Calculated properties

| formula | space group | theory | isochoric specific heat at 298 K [J/(g K)] |
|---|---|---|---|
| NiSi3P4 | I-42m, #121 | DFT-r2SCAN | 0.601 |
| Cu3NbSeS3 | R3m, #160 | DFT-r2SCAN | 0.396 |
| iron indium fluoride (FeInF6) | P-31c, #163 | r2SCAN+U | 0.587 |
| cordylite (NaBaCe2(CO3)4F) | - | r2SCAN+U | 0.496 |
| magnesium nickel manganese oxide (MgNiMn3O8) | R-3m, #166 | r2SCAN+U | 0.607 |
| LiSrSb | Pnma | r2SCAN+rVV10 | 0.323 |
| monoclinic Y2WO6 | - | DFT-r2SCAN | 0.371 |
| magnesium tantalum oxide (Mg3Ta2O8) | C2/c, #15 | DFT-r2SCAN | 0.421 |
| cobalt iron fluoride (Co2FeF6) | P42/mnm, #136 | r2SCAN+U | 0.668 |
| MgZnGeO4 | P4122, #91 | DFT-r2SCAN | 0.569 |
| magnesium iron oxide (Mg3FeO4) | P21/m, #11 | r2SCAN+U | 0.790 |
| magnesium scandium tantalum oxide (Mg2ScTaO6) | R3, #146 | DFT-r2SCAN | 0.502 |